According to r2SCAN+U, MgMnScO4 in No. 166 (remark: the magnetic order is undecided) has a largest site-resolved magnetic moment of 3.21 μ_B and a magnetization of 0.00 T. At the r2SCAN+U+rVV10 level, CoInTeO5 in No. 14 shows a largest site-resolved magnetic moment of 2.62 μ_B, a magnetization of 0.00 T and a magnetic energy difference ΔE = E_other − E_FM (lowest-energy other order) of -6 meV per magnetic atom. At the DFT-r2SCAN level, Sr2Fe3O6Te in No. 121 shows a largest site-resolved magnetic moment of 3.55 μ_B, a magnetization of 0.00 T and a magnetic energy difference ΔE = E_other − E_FM (lowest-energy other order) of -440 meV per magnetic atom. According to r2SCAN+rVV10, MnGeS3 in No. 21 has a largest site-resolved magnetic moment of 4.09 μ_B, a magnetization of 0.00 T and a magnetic energy difference ΔE = E_other − E_FM (lowest-energy other order) of -121 meV per magnetic atom.